As vacancy close to the interface between Al<sub>2</sub>O<sub>3</sub> and the As-terminated GaAs(001) surface, 3.6 Å into the GaAs from interface 1, the upper As-terminated (001) face of GaAs against Al2O3, at a site bonded to 4 Ga by DFT-HSE06 (remark: one site in one model; a metastable level; includes a wider rearrangement of the stack; the defect moves or rebonds away from this site; this method missed its lab check) -> transition level above valence band of GaAs (+1/0) 0.74 eV, transition level below conduction band of GaAs (+1/0) 0.51 eV, transition level above valence band of amorphous Al2O3 (+1/0) 4.70 eV, transition level below conduction band of amorphous Al2O3 (+1/0) 0.74 eV